First-principles data

Al4RhTb2Si2 (I4/mmm) was studied in RPA on RPBE's orbitals, for r2SCAN's lowest face, where its RPA surface energy equals 1.28 J/m2. LiSr2Zn (Amm2) was studied in RPA on RPBE's orbitals, for r2SCAN's lowest face, where its RPA surface energy equals 0.43 J/m2. Within RPA on RPBE's orbitals, for r2SCAN's lowest face, IrNiSi (F-43m) is found to have a RPA surface energy of 2.27 J/m2. Within RPA on RPBE's orbitals, for r2SCAN's lowest face, MoTiC2 (R-3m) is found to have a RPA surface energy of 1.77 J/m2. Within RPA on RPBE's orbitals, for r2SCAN's lowest face, alpha-ThC2 is found to have a RPA surface energy of 1.29 J/m2. Within RPA on RPBE's orbitals, for r2SCAN+rVV10's lowest face, AlPt2Mg4Si (P-6m2) is found to have a RPA surface energy of 1.06 J/m2. Within RPA on RPBE's orbitals, for r2SCAN's lowest face, TiFe (Pm-3m) is found to have a RPA surface energy of 2.85 J/m2. beta-MoB (Cmcm) was studied in RPA on RPBE's orbitals, for r2SCAN+rVV10's lowest face, where its RPA surface energy equals 2.94 J/m2. AlIrMgLi (F-43m) was studied in RPA on RPBE's orbitals, for r2SCAN's lowest face, where its RPA surface energy equals 1.17 J/m2. ZnTi2N (Cmcm) was studied in RPA on RPBE's orbitals, for r2SCAN's lowest face, where its RPA surface energy equals 1.82 J/m2. cubic perovskite NbSrO3 was studied in RPA on RPBE's orbitals, for r2SCAN+rVV10's lowest face, where its RPA surface energy equals 1.40 J/m2. ScTaC2 (R-3m) was studied in RPA on RPBE's orbitals, for r2SCAN+rVV10's lowest face, where its RPA surface energy equals 1.87 J/m2. Within RPA on RPBE's orbitals, for r2SCAN's lowest face, AlB2-type YB2 (P6/mmm) is found to have a RPA surface energy of 2.00 J/m2. Ni2MgSr (Pmma) was studied in RPA on RPBE's orbitals, for r2SCAN's lowest face, where its RPA surface energy equals 0.56 J/m2. Within RPA on RPBE's orbitals, for r2SCAN's lowest face, BeLiAs (P4/nmm) is found to have a RPA surface energy of 0.46 J/m2. fluorite-type RaF2 was studied in RPA on RPBE's orbitals, for r2SCAN's lowest face, where its RPA surface energy equals 0.35 J/m2. Within RPA on RPBE's orbitals, for r2SCAN's lowest face, OsHfSb (F-43m) is found to have a RPA surface energy of 1.60 J/m2. Within RPA on RPBE's orbitals, for r2SCAN+rVV10's lowest face, NbTiB4 (P6/mmm) is found to have a RPA surface energy of 2.82 J/m2. Al2Sr3O6 (I4/mmm) was studied in RPA on RPBE's orbitals, for r2SCAN's lowest face, where its RPA surface energy equals 0.78 J/m2. GaZrY (I4/mmm) was studied in RPA on RPBE's orbitals, for PBEsol's lowest face, where its RPA surface energy equals 1.06 J/m2. LuBi2O4I (P4/mmm) was studied in RPA on RPBE's orbitals, for r2SCAN's lowest face, where its RPA surface energy equals 0.40 J/m2. alpha-GaAgO2 was studied in RPA on RPBE's orbitals, for r2SCAN+rVV10's lowest face, where its RPA surface energy equals 0.86 J/m2. Within RPA on RPBE's orbitals, for r2SCAN+rVV10's lowest face, MgZnO2 (R-3m) is found to have a RPA surface energy of 0.92 J/m2. Ag2Lu (I4/mmm) was studied in RPA on RPBE's orbitals, for r2SCAN's lowest face, where its RPA surface energy equals 1.29 J/m2.